r2SCAN+rVV10 gives the band of the bend of OH bonded to Si (mixed with the motion of the slab's own bonds; Si-O stretch of OH bonded to Si; the higher in wavenumber of 2 such; 5 modes per cell) at the reacting site before the step O-H* + Si(nPr)(OMe)3 → O-Si(nPr)(OMe)2* + MeOH on α-cristobalite SiO2(101) with a single-silanol density of 4.9 nm⁻² (A_cell = 1.6 nm²) (remark: such values missed their lab check in r2SCAN+rVV10) a lowest harmonic frequency in the band of 950 1/cm, an upper end of the band's harmonic frequency range of 984 1/cm, a harmonic frequency (E ⊥ surface) of 951 1/cm and a harmonic vibrational wavenumber for polarisation in the surface plane of 966 1/cm. r2SCAN+rVV10 predicts that wurtzite AlN with Zn on 25% of the cation sites and Zr on 25% of the cation sites (stress-free, one quasi-random Al24Zn12Zr12N48 cell, uniform polarization reversal through the layered hexagonal structure) has a mean anion displacement between the two polarization states, relative to the cations of 1.085 Å and an effective charge of an anion over its travel of -2.95 e. r2SCAN predicts that an O atom (bonded to 4 Ga at 1.93 to 2.06 Å) in amorphous Ga2O3 (defect-free, quenched sample 4) (remark: such values missed their lab check; a learned potential made the glass; the sign means little, as η is near 1) has a C_Q(¹⁷O) of -1.84 MHz and an electric field gradient asymmetry parameter of 0.98. r2SCAN+rVV10 gives initially bare β-Si3N4(10-10), after replacing 4.5 N per nm² by 3 F each (1.32 nm² cell) (remark: a rebuilt layer, which a real surface needn't reach) a ΔE_vac vs. the unmodified surface (referenced to the potential deep in the slab) of 0.79 eV. ωB97M-V//ωB97X-D3(BJ) predicts that Ru–I bond scission on electron attachment to gas-phase RuI giving Ru⁻ and neutral I (remark: not checked against measurements; includes a large, rough spin-orbit shift; an atom's spin-orbit lowering may be too small) has a minimum energy thermochemically required for the reaction at 0 K of 1.77 eV. r2SCAN+rVV10 predicts that charge-compensated Y/Sc co-doped polar orthorhombic ZrO2 (Pca2_1) with Y on 3.12% and Sc on 3.12% of cation sites and vacancies on 1.56% of O sites (fully relaxed, single Zr30YScO63 SQS) has a mean static dielectric constant at fixed strain of 24.8, an ε_11^S (static, a = long axis) of 21.0, a static dielectric tensor component ε_22 at constant strain of 26.1 and a static dielectric constant parallel to the polarization axis c at constant strain of 27.2. PBEsol gives wolfram (W) (space group No. 229) (stretched along [100], otherwise unconstrained) (remark: the same calculation in r2SCAN missed its lab check) an ideal tensile strength (first maximum of the true stress) of 29.9 GPa. r2SCAN+rVV10 gives Si(100)-(2×1), with one H on each dimer atom, after replacing 3.4 H per nm² by Br (1.18 nm² cell) a ⟨q_Bader⟩, added Br, CN_Si = 1 of -0.69 e and a mean bonded Br-Si interatomic distance, added Br attached to 1 Si of 2.244 Å. HSE06 on r2SCAN+rVV10 geometries gives layered hexagonal (held flat) Al0.75Sc0.25N with In on 4.17% of the cation sites (stress-free, one quasi-random Al34Sc12In2N48 cell) (remark: this method missed its lab check) a theoretical E_gap (counting any defect levels) of 3.14 eV. r2SCAN+rVV10//rev-vdW-DF2 predicts that NCCN on Ru(0001) (remark: the same calculation in rev-vdW-DF2 missed its lab check) has a formation energy E_f with respect to gaseous NH3, CH4 and H2 of 5.07 eV. r2SCAN-D4//ωB97X-D3(BJ) gives the gas-phase dissociative electron attachment e⁻ + MoOBr → MoBr⁻ + O (remark: not checked against measurements) a minimum energy thermochemically required for the reaction at 0 K of 4.94 eV. transition-state theory on HSE06-D3(BJ)//r2SCAN+rVV10 predicts that the reaction O-Zr(C5H5)(NMe2)2* + O3 → O-Zr(NMe2)2(C5H5O3)* (oxidant's insertion; following O-H* + ZrCp(NMe2)3 → O-Zr(C5H5)(NMe2)2* + HNMe2; the grafted Zr is bonded to two O of the surface) on hydroxylated m-ZrO2(-111), OH_br density = 4.5 nm⁻² (br = bridging) (lateral cell area of 1.33 nm²) (remark: not checked against measurements; a higher saddle may lie on the way; an electron probably moves on adsorption; one determinant describes ozone poorly; the surface has already gained unpaired spins) has a log₁₀ of the first-order rate constant for reaction from the adsorbed state, in s⁻¹, at 100 °C of -6.4, a log₁₀ of the first-order rate constant for reaction from the adsorbed state, in s⁻¹, at 200 °C of -2.2, a log₁₀ of the first-order rate constant for reaction from the adsorbed state, in s⁻¹, at 300 °C of 0.6 and a log₁₀ of the first-order rate constant for reaction from the adsorbed state, in s⁻¹, at 400 °C of 2.5.